First-principles data

crystal, case, method, remark, result
gas-phase reaction [Mg(nPr)2]2 → 2 Mg(nPr)2, -, CCSD(T)//PBE0-D3(BJ), not checked against measurements, 298 K dissociation enthalpy 121.8 kJ/mol
the gas-phase reaction [AlMe2(SMe)]2 → 2 AlMe2(SMe), -, CCSD(T)//PBE0-D3(BJ), not checked against measurements, 298 K dissociation enthalpy 177.9 kJ/mol
the gas-phase reaction [AgH]2 → 2 AgH, -, r2SCAN-D4//PBE0-D3(BJ), not checked against measurements, 298 K dissociation enthalpy 112.8 kJ/mol
the gas-phase reaction Ti2Br8 → 2 TiBr4, -, PBE0-D3(BJ), not checked against measurements, Δ_dissH(298 K) 16.3 kJ/mol; ΔS at 298 K and 1 bar 139 J/(mol K)
gas-phase reaction Hf2Cl8 → 2 HfCl4, -, optB88-vdW//PBE0-D3(BJ), not checked against measurements, Δ_dissH(298 K) 26.6 kJ/mol
gas-phase reaction [PbBr2]2 → 2 PbBr2, -, PBE0-D3(BJ), not checked against measurements, "298 K dissociation enthalpy 121.7 kJ/mol; reaction entropy change at 298 K, 1 bar 177 J/(mol K)"
the gas-phase reaction [Mg(vinyl)2]2 → 2 Mg(vinyl)2, -, ωB97M(2)//PBE0-D3(BJ), not checked against measurements, 298 K dissociation enthalpy 137.4 kJ/mol
gas-phase reaction [Ba(OtBu)2]2 → 2 Ba(OtBu)2, -, ωB97M(2)//PBE0-D3(BJ), not checked against measurements, 298 K dissociation enthalpy 227.0 kJ/mol
the gas-phase reaction Mo2O2Cl6 → 2 MoOCl3, -, rev-vdW-DF2//PBE0-D3(BJ), not checked against measurements; a ground state's spin is unsure, Δ_dissH(298 K) 90.1 kJ/mol
gas-phase reaction [Ga(NH2)3]2 → 2 Ga(NH2)3, -, CCSD(T)//PBE0-D3(BJ), not checked against measurements, 298 K dissociation enthalpy 164.2 kJ/mol
gas-phase reaction [MgF2]2 → 2 MgF2, -, r2SCAN-D4//PBE0-D3(BJ), not checked against measurements, 298 K dissociation enthalpy 255.0 kJ/mol
gas-phase reaction [AlCl2(OH)]2 → 2 AlCl2(OH), -, PBE0-D3(BJ), not checked against measurements, "298 K dissociation enthalpy 264.0 kJ/mol; reaction entropy change at 298 K, 1 bar 202 J/(mol K)"
gas-phase reaction [In(NEt2)]2 → 2 In(NEt2), -, PBE0-D3(BJ), not checked against measurements, "298 K dissociation enthalpy 99.8 kJ/mol; reaction entropy change at 298 K, 1 bar 174 J/(mol K)"
gas-phase reaction [BMeCl2]2 → 2 BMeCl2, -, ωB97M-V//PBE0-D3(BJ), not checked against measurements; the dimer is a loose pair, "298 K dissociation enthalpy 12.4 kJ/mol; Δ_rG (298 K, 1 bar) -29 kJ/mol; Δ_rG (500 K, 1 bar) -62 kJ/mol; Δ_rG (700 K, 1 bar) -95 kJ/mol"
gas-phase reaction [Ga(NCO)3]2 → 2 Ga(NCO)3, -, PBE0-D3(BJ), not checked against measurements, "298 K dissociation enthalpy 149.8 kJ/mol; reaction entropy change at 298 K, 1 bar 177 J/(mol K)"
the gas-phase reaction [MoCl4]2 → 2 MoCl4, -, ωB97M(2)//PBE0-D3(BJ), not checked against measurements; a ground state's spin is unsure, 298 K dissociation enthalpy 58.5 kJ/mol
gas-phase reaction Hf2F8 → 2 HfF4, -, optB88-vdW//PBE0-D3(BJ), not checked against measurements, Δ_dissH(298 K) 81.6 kJ/mol
gas-phase reaction [SrEt2]2 → 2 SrEt2, -, PBE0-D3(BJ), not checked against measurements, "298 K dissociation enthalpy 231.1 kJ/mol; reaction entropy change at 298 K, 1 bar 178 J/(mol K)"
gas-phase reaction [MoF5]2 → 2 MoF5, -, ωB97M-V//PBE0-D3(BJ), not checked against measurements; a ground state's spin is unsure, "298 K dissociation enthalpy 119.3 kJ/mol; Δ_rG (298 K, 1 bar) 57 kJ/mol; Δ_rG (500 K, 1 bar) 15 kJ/mol; Δ_rG (700 K, 1 bar) -26 kJ/mol"
gas-phase reaction [GaMe2(NMe2)]2 → 2 GaMe2(NMe2), -, r2SCAN-D4//PBE0-D3(BJ), not checked against measurements, 298 K dissociation enthalpy 182.8 kJ/mol
gas-phase reaction Ta2F10 → 2 TaF5, -, ωB97M-V//PBE0-D3(BJ), not checked against measurements, Δ_dissH(298 K) 109.3 kJ/mol
gas-phase reaction [InH2(vinyl)]2 → 2 InH2(vinyl), -, ωB97M(2)//PBE0-D3(BJ), not checked against measurements, 298 K dissociation enthalpy 87.2 kJ/mol
gas-phase reaction [AgMe]2 → 2 AgMe, -, ωB97M(2)//PBE0-D3(BJ), not checked against measurements, 298 K dissociation enthalpy 84.4 kJ/mol
gas-phase reaction Al2(C2H5)6 → 2 Al(C2H5)3, -, PBE0-D3(BJ), not checked against measurements, Δ_dissH(298 K) 103.4 kJ/mol; ΔS at 298 K and 1 bar 221 J/(mol K)
gas-phase reaction [Mo(OH)4]2 → 2 Mo(OH)4, -, CCSD(T)//PBE0-D3(BJ), not checked against measurements; a ground state's spin is unsure, 298 K dissociation enthalpy 197.8 kJ/mol
the gas-phase reaction [ZnMe(OEt)]2 → 2 ZnMe(OEt), -, r2SCAN-D4//PBE0-D3(BJ), not checked against measurements, 298 K dissociation enthalpy 149.3 kJ/mol
gas-phase reaction [Cu(iPr-fmd)]2 → 2 Cu(iPr-fmd), "iPr-fmd: N,N'-diisopropylformamidinato", ωB97M(2)//PBE0-D3(BJ), not checked against measurements; the functionals disagree widely, 298 K dissociation enthalpy 492.0 kJ/mol
gas-phase reaction [ZnCl(OtBu)]2 → 2 ZnCl(OtBu), -, ωB97M-V//PBE0-D3(BJ), not checked against measurements, "298 K dissociation enthalpy 199.6 kJ/mol; Δ_rG (298 K, 1 bar) 145 kJ/mol; Δ_rG (500 K, 1 bar) 104 kJ/mol; Δ_rG (700 K, 1 bar) 64 kJ/mol"
gas-phase reaction Al2(CH3)6 → 2 Al(CH3)3, -, r2SCAN+rVV10//PBE0-D3(BJ), not checked against measurements, Δ_dissH(298 K) 100.4 kJ/mol
the gas-phase reaction [BCl3]2 → 2 BCl3, -, CCSD(T)//PBE0-D3(BJ), not checked against measurements; the dimer is a loose pair, 298 K dissociation enthalpy 7.2 kJ/mol
gas-phase reaction [Y(iBu)3]2 → 2 Y(iBu)3, -, ωB97M(2)//PBE0-D3(BJ), not checked against measurements, 298 K dissociation enthalpy 197.0 kJ/mol
gas-phase reaction [VH4]2 → 2 VH4, -, CCSD(T)//PBE0-D3(BJ), "not checked against measurements; a large T1 diagnostic; a species has a lower, rearranged form", 298 K dissociation enthalpy 291.2 kJ/mol